Calculations on cubic CrMo (space group Pm-3m) with AM05 (remark: doubtful: it includes the strain energy of another functional's geometry) yield an energy of mixing from Cr and Mo in the Im-3m structure of 60.92 meV/atom.